1. Hg5O4Br2 (space group Ibam), neutral vacancy on the Hg sublattice (site 2 of 3), 44-atom cell, chemical potentials of the pure elements: GGA-PBEsol defect formation energy 3.16 eV
2. Fe5GaAl2 (space group I4/mmm), neutral vacancy on the Ga sublattice, 32-atom cell, chemical potentials of the pure elements: PET-OMat-S (machine-learned potential) defect formation energy 2.00 eV
3. In3Al3PAs5 (space group R3), neutral vacancy on the In sublattice, 24-atom cell, chemical potentials of the pure elements: GGA-PBEsol defect formation energy 3.40 eV
4. BaPtAuAs2 (space group P4/nmm), neutral N interstitial, 30-atom cell, from the pure elements: SOGGA (remark: doubtful: it includes the strain energy of another functional's geometry) defect formation energy 1.72 eV
5. Y4ScS5 (space group I4/mmm), neutral vacancy on the S sublattice (next to 6 Y), 50-atom cell, chemical potentials of the pure elements: DFT-LDA (remark: doubtful: it includes the strain energy of another functional's geometry) defect formation energy 4.89 eV
6. Ta3NbV2C3 (space group Cm), neutral vacancy on the Ta sublattice (site 3 of 3), 27-atom cell, chemical potentials of the pure elements: r²SCAN defect formation energy 5.00 eV
7. Mg2SnZnO4 (space group Pm), neutral Sn-on-Mg antisite defect (site 1 of 2), 32-atom cell, chemical potentials of the pure elements: r2SCAN+rVV10 defect formation energy 4.05 eV
8. WTiMo2S8 (space group Imm2), neutral S-on-Mo antisite defect, 24-atom cell, chemical potentials of the pure elements: r2SCAN+D3(BJ) defect formation energy 6.06 eV
9. TaIrCu4 (space group F-43m), neutral Ta vacancy, 24-atom cell, from the pure elements: mBEEF (remark: doubtful: it includes the strain energy of another functional's geometry) defect formation energy 3.86 eV
10. InAl2PSb2 (space group P3m1), neutral Al-on-Sb antisite defect (next to 1 Al and 3 In), 54-atom cell, chemical potentials of the pure elements: rev-vdW-DF2 (remark: doubtful: it includes the strain energy of another functional's geometry) defect formation energy 0.69 eV
11. MgZn5S5Se (space group Cm), neutral vacancy on the Zn sublattice (site 1 of 5), 36-atom cell, chemical potentials of the pure elements: r²SCAN defect formation energy 4.25 eV
12. IrCoNi2Al4 (space group R-3m), neutral Ir vacancy, 32-atom cell, from the pure elements: HSE (remark: doubtful: it includes the strain energy of another functional's geometry) defect formation energy 2.21 eV
13. CaTi2Ir3 (space group P4/mmm), neutral native Ca interstitial, 54-atom cell, chemical potentials of the pure elements: HSE (remark: doubtful: it includes the strain energy of another functional's geometry) defect formation energy 5.84 eV
14. Mg3Y3IrPt2 (space group P31m), neutral vacancy on the Pt sublattice, 27-atom cell, chemical potentials of the pure elements: r²SCAN defect formation energy 3.13 eV
15. HfZrAsP (space group R3m), neutral Zr vacancy, 28-atom cell, from the pure elements: MS0 (remark: doubtful: it includes the strain energy of another functional's geometry) defect formation energy 3.94 eV
16. Ba2Sr6Au (space group Fm-3m), neutral native Ba interstitial, 36-atom cell, chemical potentials of the pure elements: HSE (remark: doubtful: it includes the strain energy of another functional's geometry) defect formation energy 1.96 eV
17. Pt5S5Se3Te2 (space group P3m1), neutral S-on-Pt antisite (site 3 of 5), 45-atom cell, from the pure elements: MACE-MPA-0 (machine-learned potential) (remark: doubtful: it includes the strain energy of another functional's geometry) defect formation energy 2.20 eV
18. Sc2Zn2Sn (space group P4/mbm), neutral Sc vacancy, 30-atom cell, from the pure elements: DFT-LDA (remark: doubtful: it includes the strain energy of another functional's geometry) defect formation energy 3.20 eV
19. Ta2WMoSe8 (space group P1), neutral vacancy on the Ta sublattice (site 1 of 2), 24-atom cell, chemical potentials of the pure elements: TM (remark: doubtful: it includes the strain energy of another functional's geometry) defect formation energy 4.85 eV
20. Al4HfZr2C6 (space group R3m), neutral vacancy on the C sublattice (site 1 of 6), 52-atom cell, chemical potentials of the pure elements: r2SCAN+SOC (remark: doubtful: it includes the strain energy of another functional's geometry) defect formation energy 0.56 eV
21. W3Cr2N5 (space group P-6m2), neutral vacancy on the W sublattice (site 1 of 2), 40-atom cell, chemical potentials of the pure elements: optB86b-vdW (remark: doubtful: it includes the strain energy of another functional's geometry) defect formation energy -0.74 eV
22. B4N3P (space group Amm2), neutral P vacancy, 64-atom cell, from the pure elements: GGA-PBEsol defect formation energy 1.02 eV
23. CaRhAsF (space group P4/nmm), neutral vacancy on the F sublattice, 32-atom cell, chemical potentials of the pure elements: GGA-PBEsol defect formation energy 5.68 eV
24. Pb4Sn2S3Se3 (space group Pmm2), neutral Pb vacancy (site 2 of 4), 24-atom cell, from the pure elements: optB88-vdW (remark: doubtful: it includes the strain energy of another functional's geometry) defect formation energy 1.85 eV
25. Al6As5Sb (space group P3m1), neutral vacancy on the As sublattice (site 2 of 5), 48-atom cell, chemical potentials of the pure elements: r²SCAN defect formation energy 4.32 eV
26. La4Te7 (space group Cmm2), neutral La vacancy, 33-atom cell, La-rich: DFT-LDA (remark: doubtful: it includes the strain energy of another functional's geometry) defect formation energy 5.18 eV
27. monoclinic V6C5 (space group C2/m), neutral interstitial N, 33-atom simulation cell, V-rich chemical potentials: r²SCAN defect formation energy -0.28 eV
28. Ta3Nb5P8 (space group P1), neutral Nb vacancy (site 1 of 3), 32-atom cell, from the pure elements: DFT-LDA (remark: doubtful: it includes the strain energy of another functional's geometry) defect formation energy 5.01 eV
29. SnSi3C2Ge2 (space group C2), neutral Ge vacancy, 32-atom cell, from the pure elements: optB88-vdW (remark: doubtful: it includes the strain energy of another functional's geometry) defect formation energy 1.76 eV
30. Ga5Al2As6Sb (space group Cm), neutral Sb-on-As antisite defect (site 6 of 6), 42-atom cell, chemical potentials of the pure elements: r2SCAN+D3(BJ)-ATM+SOC (remark: doubtful: it includes the strain energy of another functional's geometry) defect formation energy 0.53 eV
31. Y2GeCl2 (space group R-3m), neutral Cl-on-Ge antisite defect, 35-atom cell, chemical potentials of the pure elements: N12 (remark: doubtful: it includes the strain energy of another functional's geometry) defect formation energy -1.43 eV
32. Sr2CaPd4Sb3 (space group P-4m2), neutral Sb vacancy (5-fold site), 30-atom cell, from the pure elements: HSE (remark: doubtful: it includes the strain energy of another functional's geometry) defect formation energy 2.75 eV